DFT results

Compound, Symmetry, Theory, Computed widest band gap in the vicinity of the Fermi level [eV], Computed E_gap (HOMO-LUMO) [eV]
BaPbZr2O6, "Pmm2, No. 25", PBE, 3.355, 3.355